Computed values

mBEEF gives Cd4SSeTe2 (Amm2) a directional harmonic mean hole mass ⟨1/m$_{h}$*⟩⁻¹ of 0.253 m_e.
DFT-PBEsol gives Mg2Ti3Ag (P4/mmm) (remark: doubtful: it relaxed to a cell whose proportions differ from the given one's by over 8%) a volume per atom of 17.8 Å^3/atom.